DFT results

At the r2SCAN level, the point defect Nb_W in WO3 (space group P21/c, #14) shows a number of unpaired electrons (q = +2) of 1, a number of unpaired electrons (q = +1) of 0.0 and a number of unpaired electrons (q = -1) of 0.0.
According to r2SCAN, the point defect Mn_i in 4H-SiC (remark: a lower state may be missing) has a number of unpaired electrons (q = +2) of 1, a number of unpaired electrons (q = +1) of 0.0, a number of unpaired electrons (q = 0) of 3, a number of unpaired electrons (q = -1) of 2, a local magnetic moment on the Mn atom in charge state +2, within its PAW sphere of 0.90 Bohr magnetons and a local magnetic moment on the Mn atom in charge state 0, within its PAW sphere of 2.17 Bohr magnetons.
At the r2SCAN level, the point defect As_Al in ordered Sc0.125Al0.875N (space group Cm, #8) (chemically ordered alloy, 2a site, 4 N neighbors, mean bond length 1.91 Å) shows a number of unpaired electrons (q = +2) of 0.0, a number of unpaired electrons (q = 0) of 0.0, a number of unpaired electrons (q = -2) of 0.0, a number of unpaired electrons (q = -3) of 1, a number of unpaired electrons (q = -4) of 0.0 and a local magnetic moment on the As atom in charge state -3, within its PAW sphere of 0.30 Bohr magnetons.
According to r2SCAN, the point defect As_i in ZnSe (remark: the spin is unsure; a lower state may be missing) has a number of unpaired electrons (q = +2) of 1, a number of unpaired electrons (q = +1) of 0.0, a number of unpaired electrons (q = 0) of 1, a number of unpaired electrons (q = -1) of 0.0, a local magnetic moment on the As atom in charge state +2, within its PAW sphere of 0.24 Bohr magnetons and a local magnetic moment on the As atom in charge state 0, within its PAW sphere of 0.23 Bohr magnetons.
According to r2SCAN+rVV10, the point defect Co_i in alpha-GeTe (remark: a lower state may be missing) has a number of unpaired electrons (q = +1) of 2, a number of unpaired electrons (q = -1) of 0.0 and a local magnetic moment on the Co atom in charge state +1, within its PAW sphere of 1.67 Bohr magnetons.
At the r2SCAN level, the point defect Ge_Al in Al7BN8 (space group Cm, #8) (chemically ordered alloy, 4b site, 4 N neighbors, mean bond length 1.88 Å) shows a number of unpaired electrons (q = 0) of 1.
At the r2SCAN level, the point defect Mg_Nb in ferroelectric LiNbO3 (space group R3c, #161) (remark: the spin is unsure) shows a number of unpaired electrons (q = +2) of 1, a number of unpaired electrons (q = +1) of 0.0, a number of unpaired electrons (q = -3) of 0.0 and a local magnetic moment on the Mg atom in charge state +2, within its PAW sphere of 0.00 Bohr magnetons.
According to r2SCAN, the point defect Cr_Al in alpha-Al2O3 has a number of unpaired electrons (q = +3) of 0.0, a number of unpaired electrons (q = +2) of 1, a number of unpaired electrons (q = +1) of 2, a number of unpaired electrons (q = 0) of 3, a number of unpaired electrons (q = -1) of 4 and a number of unpaired electrons (q = -2) of 5.